Computed values

| Formula | Case | Method | Remark | Intrinsic-atomic-orbital (IAO) charge of N (ground state) [e] |
|---|---|---|---|---|
| SiO2 on the polar faces of GaN | N atom (bonded to 1 Si at 1.77 Å and 3 Ga at 1.98 to 2.04 Å; bonded to the added Si; 1.4 Å into the GaN from the interface at the Ga face (0001) of GaN) at a Ga dangling bond (backed by three N) with Si in place of the Ga (charge +1; spin moment 1 μB; 0.8 Å into the GaN from the interface at the Ga face (0001) of GaN) in a stack | HSE06 | one small model of the interface | -0.90 |
| Si₃N₄ on the polar planes of Al₀.₂₅Ga₀.₇₅N | N atom (bonded to 2 Si at 1.72 Å and 1 Ga at 1.90 Å; 2.8 Å from the defect's centre; 1.2 Å into the amorphous Si3N4 from the interface at the metal face (0001) of Al0.25Ga0.75N) at an N dangling bond (backed by two Si and one Ga) (charge 0; spin moment 1 μB; 1.3 Å into the amorphous Si3N4 from the interface at the metal face (0001) of Al0.25Ga0.75N) in a stack | HSE06 | one small model of the interface; the carrier is trapped on other atoms nearby | -1.05 |
| Al₂O₃/GaN(0001) interface | N atom (bonded to 3 Ga at 1.92 Å; 2.2 Å from the defect's centre; 3.9 Å into the GaN from the interface at the Ga face (0001) of GaN) at a Ga vacancy (charge 0; spin moment 3 μB; 6.1 Å into the GaN from the interface at the Ga face (0001) of GaN) in a stack | HSE06 | one small model of the interface; the glass has partly ordered | -0.61 |